Calculated properties

[DD-PBE0 on HSE06 geometries] wurtzite ZnO [P6₃mc, no. 186], complex of substitutional Li on the Zn site and substitutional Cu on the Zn site (Li(Zn)–Cu(Zn)), charge -1, spin 1/2, about Cs symmetry, nucleus: Zn with 4 O at 1.95 to 1.98 Å, 3.25 Å from the atom with the most spin (remark: the isotropic part lacks core polarization): isotropic hyperfine coupling constant of ⁶⁷Zn = 1.49 MHz, axial component (A∥ − A_iso)/2 of the ⁶⁷Zn hyperfine tensor = 0.35 MHz
[HSE06] quartz-type GeO₂, substitutional Y on the Ge site (Y(Ge)), 0 charge state, S = 1/2, symmetry close to C1 (remark: a lower, rearranged state exists): net spin magnetization summed over all Ge sites = -0.01 electrons, net spin magnetization summed over all O sites = 1.02 electrons, net spin magnetization summed over all Y sites = -0.01 electrons
[r2SCAN] rutile TiO₂ [P4₂/mnm, no. 136], substitutional Rh on the Ti site (Rh(Ti)), net charge -1 e: mean Bader charge on 6 O atoms at 2.0 Å from the defect centre = -1.07 e, mean Bader charge on 2 Ti atoms at 2.9 Å from the defect centre = 2.33 e, mean Bader charge on 4 O atoms at 3.5 Å from the defect centre = -1.17 e, net atomic charge from Bader analysis for one O atom 3.6 Å from the center of the defect = -1.17 e, mean Bader charge on 2 Ti atoms at 3.6 Å from the defect centre = 2.33 e
[HSE06 ΔSCF on r2SCAN+rVV10 geometries] HfO₂ (amorphous, 6.7 surface F per nm²), C atom (bonded to 2 H, C and Zn, and to Hf of the surface) of intact adsorbed ZnEt2, at a coverage of 0.84/nm² (remark: its lab check passed, but had no case like this; one small patch, and a learned potential made the glass; the surface is metastable, as it has a lower form; a bond of the surface opens): C 1s binding energy (referenced to the vacuum level of the adsorbate-free surface, calibrated to one measured line) = 289.56 eV
[DD-PBE0 on HSE06 geometries] diamond cubic Si [Fd-3m], Au on Si's site next to interstitial Fe, charge -1, spin 2, about Cs symmetry, nucleus: Si with 4 Si at 2.34 to 2.41 Å and 1 Fe at 2.57 Å, 2.57 Å from the atom with the most spin (remark: the ground state is unsure): Voronoi spin population of the atom = 0.040 electrons
[RPBE//r2SCAN+rVV10] FeCl₂ bulk [C2/m], etch reaction FeCl2(s) + 2 HI(g) → FeI2(g) + 2 HCl(g) (remark: only r2SCAN+rVV10 has a lab check's verdict): overall reaction energy per removed atom = 0.46 eV
[r2SCAN on r2SCAN+rVV10 geometries] bare, unpassivated (10-10) GaN, Cl atom (bonded to Si, and to Ga of the surface; Cl-Si 2.48 Å, Cl-surface Ga 2.31 Å) of intact adsorbed Si2Cl6, at a coverage of 1.01/nm² (remark: partly dissociated, with a bond stretched by over 18%; at best metastable, as a reacted form is lower): net Bader charge of the chlorine atom in the ground state = -0.65 e, Q_Bader of Cl (final state, incl. core-hole charge) = 0.01 e, gain in QTAIM electron population of the adsorbate due to the core hole (exaggerates the charge transfer) = 0.23
[r2SCAN on r2SCAN+rVV10 geometries] clean Al(111) surface, intact adsorbed Si2Cl6, at a coverage of 0.91/nm² (remark: partly dissociated, with a bond stretched by over 18%; at best metastable, as a reacted form is lower): work function of the adsorbate-covered surface = 4.87 eV
[a mean-field microkinetic model on optB88-vdW//rev-vdW-DF2 (worse than guessing on published processes)] thermal ALD of TiSi2 on Si-terminated C49-TiSi2(021) (axes a < c < b) from Ti(CH3)2Cp2, then Si2H6, doses: 10 Pa for 2 s then 100 Pa for 10 s, with 5 s purges (remark: this model missed its lab check; the model has no sink for the precursor's carbon, so any that stays limits growth; no growth of TiSi2, with solid SiC favoured; that may be false, as this functional puts deposition too far uphill): net GPC (Si, 400 °C) = 0.0059 atoms/nm², net GPC (Ti, 400 °C) = 0.00 atoms/nm²
[HSE06] 4H-SiC [P6₃mc, no. 186], complex of substitutional vanadium on the Si site and substitutional Cl on the C site, 4H polytype, charge +2, spin 1, on the quasi-cubic site of C and the quasi-cubic site of Si, about C3v symmetry, nucleus: Si with 4 C at 1.85 to 1.93 Å, 2.68 Å from the atom with the most spin, mean of 3 alike (remark: the isotropic part lacks core polarization): ²⁹Si A-tensor principal component of least magnitude = -15.5 MHz, intermediate-magnitude principal value of the ²⁹Si hyperfine tensor = -16.2 MHz, ²⁹Si principal hyperfine coupling constant of largest magnitude = -18.2 MHz
[HSE06] cation–anion codoped Pca2₁ HfO₂ (Y on 3.12% of cation sites, F on 1.56% of anion sites), 0 GPa, Hf₃₁YO₆₃F quasirandom supercell, single configuration, single domain, 1-axis on the long axis, 3-axis on the polarization vector as defined from cubic fluorite (remark: not checked against measurements): elastic constant C44 = 98 GPa, elastic constant C55 = 89 GPa, elastic constant C66 = 132 GPa
[DD-r2SCAN] alpha-quartz SiO2 [P3221], P on Si's site next to a vacancy of Si, net spin 2 μB at charge +1 and 1 μB at charge 0 (remark: such values missed their lab check): lattice relaxation energy in charge state +1, starting from the relaxed structure of charge state 0 = 2.58 eV, lattice relaxation energy in charge state 0, starting from the relaxed structure of charge state +1 = 4.80 eV
[HSE06] Ge on Si's site with added H near the interface of nitrided SiO2 on the polar faces of 4H-SiC, interface 1, nitrided SiO₂ against the Si face ((0001)) of 4H-SiC, 3.2 Å into the 4H-SiC (remark: one site in one model): net spin moment, q = +1 = 0.00 μ_B
[r2SCAN] amorphous 1:4:1 indium-gallium-zinc oxide, O atom (bonded to 2 In and 1 Ga; 2.29 Å from the defect) at interstitial H (charge -1; as a hydroxyl; nearest metals Ga at 2.5 Å, Ga at 2.7 Å, In at 2.7 Å, In at 2.7 Å and Zn at 2.8 Å) (remark: not checked against measurements; a learned potential made the glass; metals trap two of the electrons, and in HSE06 such forms are almost never as stable as charge +1; includes a lasting rearrangement of the glass; without the cell's charged background, about 0.2 eV higher per unit of positive charge; with the core hole its sign may differ): initial-state O 1s binding energy relative to the average for oxygen in the defect-free film = -0.28 eV, ΔE_B(O 1s, initial state) with respect to the same site in the defect-free cell = -0.40 eV
[PBE0-D3(BJ)/SMD//B3LYP-D4] aqueous-phase reaction of H₃PO₄ with Si(OH)₂(CH₂OH)(OSiH₃) to form Si(OH)₂(CH₂OH)(OP(O)(OH)₂) and SiH₃(OH), pure water as a continuum only, non-dissociated solutes at 1 mol/L (remark: checked against only a few measurements): ΔG of reaction (25 °C) = -3.6 kJ mol⁻¹
[HSE06] cubic diamond (C), complex of B on a lattice site and Al on a lattice site (B(C)–Al(C)), charge +1, spin 1/2, about Cs symmetry, nucleus: Al with 3 C at 1.80 to 1.84 Å and 1 B at 1.92 Å, part of the defect, 1.84 Å from the atom with the most spin (remark: probably depends on the cell's size; the isotropic part lacks core polarization): ²⁷Al Fermi contact coupling A_iso = -63.8 MHz, ²⁷Al dipolar hyperfine coupling b (A_∥ = a_iso + 2b) = 19.0 MHz